Simulation summary

| Formula | Symmetry | System | Method | Result | measured |
|---|---|---|---|---|---|
| LiYS2 | R-3m | - | HSE06 | calculated E_g 2.84 eV | - |
| Fr2Ta3O5Cl7 | Amm2 | spin-restricted | rev-vdW-DF2 | D_calc 5.33 g cm⁻³ | - |
| Ca4P2Te | R-3m | - | r2SCAN+rVV10 | ΔH_f -1.49 eV/atom | - |
| SmMoO3 | Pnma | - | r2SCAN+U | ΔH_f -2.94 eV/atom | - |
| Rb2Mn3Te4 | Ibam | - | PBE | total magnetic moment per atom 0.00 μB per atom | - |
| NaYHg4O4 | C2/m | - | r²SCAN | average volume per atom 17.7 Å3/atom | - |
| La3Pd4Zn4 | Immm | - | r²SCAN | ΔH_f -0.72 eV/atom | - |
| SnSb2Te4 | R-3m | - | r2SCAN+rVV10 | total magnetic moment per atom 0.00 μB per atom | - |
| Rb2FeI4 | P-1 | - | r2SCAN+U | D_calc 3.82 g cm⁻³; energy relative to competing phases -22 meV/atom | - |
| thorium diphosphate (ThP2O7) | R-3m | - | HSE06 | calculated direct band gap 7.05 eV | - |
| CsCl-type cobalt monosilicide | - | spin-restricted | r²SCAN | D_calc 7.00 g cm⁻³; cohesion energy 4.95 eV/atom; density of states at the Fermi level 0.991 per eV per atom | CoSi (cubic, P213): density = 6.65 g/cm³ |
| cubic perovskite strontium chromite | Pm-3m | - | PBEsol | max. atomic moment 1.32 μB; magnetic polarization J 0.00 T; absolute value of the spin polarization at E_F 0.0 %; energetic preference for ferromagnetism over the lowest-lying alternative ordering -170 meV per magnetic atom | SrCrO3 (tetragonal perovskite, P4/mmm): ordered moment = 0.8 μB (for Cr, minority tetragonal phase) |
| PbF3 | R-3 | - | r2SCAN+rVV10 | ΔH_f -2.29 eV/atom | - |
| BaCuScSe3 | P21/m | - | HSEsol | calculated E_g 1.18 eV | - |
| Cs2Zn3O4 | Ibam | - | HSE06 | calculated E_g 3.67 eV | - |
| LuTh5Bi3 | I4/mmm | - | r2SCAN+rVV10 | D_calc 11.74 g cm⁻³; cohesion energy 5.46 eV/atom; density of states at the Fermi level 0.67 per eV per atom | - |
| Sr3Ir4Zn8 | I4/mmm | - | r2SCAN+rVV10 | total magnetic moment per atom 0.00 μB per atom | - |
| Y2V2O3Se2 | I4/mmm | - | r²SCAN | max. atomic moment 1.85 μB; magnetic polarization J 0.00 T; energetic preference for ferromagnetism over the lowest-lying alternative ordering -390 meV per magnetic atom | - |
| RbCuZn3S4 | R3m | - | HSEsol | total magnetic moment per atom 0.00 μB per atom | - |
| distrontium germanide (Sr2Ge) | Fm-3m | - | PBE | D_calc 3.63 g cm⁻³; energy relative to competing phases 23 meV/atom; cohesion energy 2.83 eV/atom | - |
| LiLa3MnSb4 | I212121 | - | r²SCAN | current spin polarization along the optimal direction 0.0 %; largest altermagnetic band splitting 0.00 eV; avg. altermagnetic splitting ΔE_avg 0.000 eV; altermagnetic (AM) stabilisation energy ΔE = min(E_non-AM) − min(E_AM) -7.5 meV per magnetic atom | - |
| Zr6Rh2Pd | I4/mcm | - | r²SCAN | K_0 133 GPa | - |
| Ba2Ir3Cd | R-3m | - | r²SCAN | D_calc 12.36 g cm⁻³; cohesion energy 4.53 eV/atom; density of states at the Fermi level 0.77 per eV per atom | - |
| bismuth orthoborate (BiBO3) | R3 | - | HSE06 | calculated direct band gap 5.00 eV | - |
| chromium germanium carbide MAX phase | P63/mmc | - | r²SCAN | max. atomic moment 1.94 μB; magnetic polarization J 0.00 T; absolute value of the spin polarization at E_F 0.0 %; energetic preference for ferromagnetism over the lowest-lying alternative ordering -52 meV per magnetic atom | - |
| CsRbPa2Se6 | Amm2 | - | r2SCANh | calculated direct band gap 2.02 eV; D_calc 5.79 g cm⁻³ | - |
| dipotassium tritelluride (K2Te3) | Pmmn | - | r2SCAN+rVV10 | ΔH_f -0.82 eV/atom | - |
| CaMn4O8 | P-1 | - | r2SCAN+U+rVV10 | D_calc 3.96 g cm⁻³; energy relative to competing phases 64 meV/atom | - |
| Lu2ZnHfO6 | Ibca | - | r2SCANh | calculated E_g 4.61 eV | - |
| WSbO5F | Ima2 | - | r²SCAN | average volume per atom 17.2 Å3/atom | - |
| BaHgSi | P63/mmc | - | r2SCAN+rVV10 | D_calc 7.02 g cm⁻³; energy relative to competing phases 26 meV/atom; cohesion energy 3.11 eV/atom; density of states at the Fermi level 0.18 per eV per atom | - |
| KCuFe2Se4 | P2 | - | r2SCAN+rVV10 | D_calc 4.27 g cm⁻³; energy relative to competing phases 17 meV/atom; cohesion energy 3.83 eV/atom | - |